{"compound": "Cd8S4Se3Te", "space_group": "Pm", "system": "uniaxial [001] strain of -1%", "method": "DFT (PBE)", "a-axis length [Å]": 7.508, "lattice constant b [Å]": 4.328, "c lattice constant [Å]": 14.21, "crystal density [g cm⁻³]": 5.080, "average nearest-neighbor distance ⟨d_NN⟩ [Å]": 2.606, "minimum distance from Cd to its nearest neighbors [Å]": 2.546}
{"compound": "NbMoO5", "space_group": "Amm2", "system": "+1.2% biaxial strain in the (001) plane", "method": "DFT (PBEsol)", "average DOS within approximately ±0.2 eV of the Fermi level [states/eV per atom]": 0.299, "near-E_F spin polarization [%]": 33.65, "largest on-site spin moment [μB]": 0.287, "total energy per atom referenced to zero strain [meV per atom]": 5.195, "direction-averaged in-plane stress σ_ip (positive for tension) [GPa]": 5.202}
{"compound": "Zr2TaCo2Si3", "space_group": "Cmc2_1", "system": "biaxially strained by +1.6% in the (001) plane", "method": "DFT (r2SCAN)", "average DOS within approximately ±0.4 eV of the Fermi level [states/eV per atom]": 0.601}
{"compound": "ErFeSi", "space_group": "Pnma", "method": "DFT (PBE)", "mean atomic volume [Å^3/atom]": 16.3}